First-principles data

ordered FeSb₀.₅As₁.₅ in Pm; HSE06 hybrid DFT; calculated energy band gap 0.00 eV
AgAu12Zn3 in P4/mmm; r2SCAN meta-GGA; avg. Bader charge (Ag) 0.28 e; avg. Bader charge (Au) -0.20 e; avg. Bader charge (Zn) 0.70 e